Calculated properties

Compound	Case	Theory	Remark	Electrostatic potential step (vacuum above minus below) [mV]
bilayer of GaSe-type GaInSe2 (Se-In-Ga-Se from the bottom) on SnSe2 in AbC BccB stacking	bottom-up stacking notation, uppercase anions, strained into a commensurate 1×1 cell	HSE06-D3(BJ) on r2SCAN+rVV10 geometries	not checked against measurements	309.8